First-principles data

Within transition-state theory on HSE06-D3(BJ)//r2SCAN+rVV10, the reaction N-H* + HfCp(NMe2)3 → N-Hf(C5H5)(NMe2)2* + HNMe2 (HfCp(NMe2)3 = (cyclopentadienyl)tris(dimethylamido)hafnium) at a full inhibitor layer of 2,2,6,6-tetramethyl-3,5-heptanedione (enol) (bound by Hthd + NH2* → C11H19O2* + NH3; 1.7 per nm²), less one molecule per cell, on amorphous Si3N4 with 4.3 NH2 and 4.3 NH per nm² (1.16 nm² cell, gas at 10 Pa) (remark: not checked against measurements; its edge-sharing tetrahedra may be unusually reactive; one patch of a glass that a learned potential made; the reference layer relaxed to a lower form; the slab has a lower form; with estimated vibrations) is found to have a common logarithm of the net per-site reaction rate in s⁻¹ at 150 °C, competition from other reactions ignored of -5.1, a common logarithm of the net per-site reaction rate in s⁻¹ at 250 °C, competition from other reactions ignored of -5.1 and a common logarithm of the net per-site reaction rate in s⁻¹ at 350 °C, competition from other reactions ignored of -5.0.